{"compound": "the product complex of the gas-phase ligand exchange ScCl3 + Al(N(CH3)2)3 → Sc(N(CH3)2)Cl2 + Al(N(CH3)2)2Cl", "system": "singlet", "method": "PBE0-D3(BJ)//ωB97X-D3(BJ)", "remark": "not checked against measurements", "H − H(separated reactants) at 298 K [kJ mol⁻¹]": -257.7}
{"compound": "ligand-exchange intermediate for Pt(CH₂CHCH₂)₂(g) + AlCl₃(g) → Pt(CH₂CHCH₂)Cl(g) + Al(CH₂CHCH₂)Cl₂(g)", "system": "singlet, with both the reactant and the product bonds", "method": "ωB97M-V//ωB97X-D3(BJ)", "remark": "not checked against measurements", "H − H(separated reactants) at 298 K [kJ mol⁻¹]": -103.7}
{"compound": "reactant complex of the gas-phase oxidative addition Ir(MeCp) + HI → IrH(MeCp)I", "system": "2S+1 = 3", "method": "r2SCAN-D4//ωB97X-D3(BJ)", "remark": "not checked against measurements; strong spin-orbit coupling is left out", "H − H(separated reactants) at 298 K [kJ mol⁻¹]": -123.5}
{"compound": "ligand-exchange intermediate for TiI₄(g) + Al(CH₃)₂Cl(g) → TiClI₃(g) + Al(CH₃)₂I(g)", "system": "singlet, with both the reactant and the product bonds", "method": "ωB97M-V//ωB97X-D3(BJ)", "remark": "not checked against measurements", "H − H(separated reactants) at 298 K [kJ mol⁻¹]": -40.8}
{"compound": "the reactant complex of the gas-phase ligand exchange NbBr5 + AlCl3 → NbBr4Cl + AlBrCl2", "system": "singlet", "method": "PBE0-D3(BJ)//ωB97X-D3(BJ)", "remark": "not checked against measurements", "H − H(separated reactants) at 298 K [kJ mol⁻¹]": -61.5}
{"compound": "product-side complex along the gas-phase abstraction path from IrF₆ + CH₃ to IrF₅ + CH₃F", "system": "2S+1 = 3", "method": "PBE0-D3(BJ)//ωB97X-D3(BJ)", "remark": "not checked against measurements; strong spin-orbit coupling is left out", "H − H(separated reactants) at 298 K [kJ mol⁻¹]": -232.0}
{"compound": "intermediate of the gas-phase reaction Ru(C2H5)Cp(CO)2 + cyclo[CH2SiH2CH2SiH2] → Ru(CH2SiH2CH2SiH2CH2CH3)Cp(CO)2", "system": "singlet, whose only reacting bonds are the old Ru-C and the new Ru-C; second reactant: a molecular model of a carbosilane ring of two Si; surface modeled: a low-k organosilicate", "method": "r2SCAN-D4//ωB97X-D3(BJ)", "remark": "not checked against measurements", "H − H(separated reactants) at 298 K [kJ mol⁻¹]": 159.0}
{"compound": "YCl₃···Si₂H₆ precursor complex on the gas-phase silylation pathway to Y(SiH₃)Cl₂ + SiH₃Cl", "system": "multiplicity = 1", "method": "PW6B95-D3(BJ)//ωB97X-D3(BJ)", "remark": "not checked against measurements", "H − H(separated reactants) at 298 K [kJ mol⁻¹]": -49.7}
{"compound": "the reactant complex of the gas-phase ligand exchange Ni(acac)2 + BH3 → NiH(acac) + BH2OC(CH3)(CHC(CH3)(O))", "system": "triplet; acac: acetylacetonate", "method": "r2SCAN-D4//ωB97X-D3(BJ)", "remark": "not checked against measurements; a ground state's spin is unsure", "H − H(separated reactants) at 298 K [kJ mol⁻¹]": -99.4}
{"compound": "reactant complex of the gas-phase reaction HN(CH3)2 + SiCl(OSiH3)3 → HCl + Si(OSiH3)3(N(CH3)2)", "system": "singlet; second reactant: a molecular model of a chloride; surface modeled: silica", "method": "ωB97M-V//ωB97X-D3(BJ)", "remark": "not checked against measurements", "H − H(separated reactants) at 298 K [kJ mol⁻¹]": -29.3}
{"compound": "product complex of the gas-phase ligand exchange Ir(acac)(CO)2 + AlH(CH3)2 → IrH(CO)2 + Al(acac)(CH3)2", "system": "singlet; acac: acetylacetonate", "method": "r2SCAN-D4//ωB97X-D3(BJ)", "remark": "not checked against measurements", "H − H(separated reactants) at 298 K [kJ mol⁻¹]": -187.0}
{"compound": "the reactant complex of the gas-phase reaction Ru(C6H6) + Si(NH2)4 → RuH(NHSi(NH2)3)(C6H6)", "system": "triplet; second reactant: a molecular model of an amino group; surface modeled: silicon nitride", "method": "PBE0-D3(BJ)//ωB97X-D3(BJ) (ωB97X-V for some structures)", "remark": "not checked against measurements", "H − H(separated reactants) at 298 K [kJ mol⁻¹]": -110.7}
{"compound": "product complex for the gas-phase protonolysis reaction Rh(CH₂CHCH₂)₃ + H₂O₂ → Rh(CH₂CHCH₂)₂(OOH) + CH₃CHCH₂", "system": "multiplicity = 1", "method": "PW6B95-D3(BJ)//ωB97X-D3(BJ)", "remark": "not checked against measurements", "H − H(separated reactants) at 298 K [kJ mol⁻¹]": -14.8}
{"compound": "reactant complex of the gas-phase reaction Al(CH3CH(CH3)O)(CH3)2 + HOSiH2OSiH2OH → Al(OSiH2OSiH2OH)(CH3)2 + CH3CH(CH3)OH", "system": "singlet; path: proton relay through the neighboring OH; second reactant: a molecular model of a pair of neighbouring silanols; surface modeled: silica", "method": "ωB97M-V//ωB97X-D3(BJ)", "remark": "not checked against measurements", "H − H(separated reactants) at 298 K [kJ mol⁻¹]": -113.6}
{"compound": "reactant complex (RC) for SiCl₃(CH₂CH₂CH₃) + Si(OSiH₃)₃ → SiCl₂(CH₂CH₂CH₃) + SiCl(OSiH₃)₃ in the gas phase", "system": "doublet; second reactant: a molecular model of an E′ centre, which is a threefold Si with an unpaired electron; surface modeled: silica", "method": "PW6B95-D3(BJ)//ωB97X-D3(BJ)", "remark": "not checked against measurements", "H − H(separated reactants) at 298 K [kJ mol⁻¹]": -31.7}
{"compound": "reactant complex of the gas-phase abstraction Pt(CH3)2(cod) + H → Pt(cyclo[CH2CH2CHCHCH2CHCHCH])(CH3)2 + H2", "system": "doublet; cod: 1,5-cyclooctadiene", "method": "PW6B95-D3(BJ)//ωB97X-D3(BJ)", "remark": "not checked against measurements", "H − H(separated reactants) at 298 K [kJ mol⁻¹]": -87.4}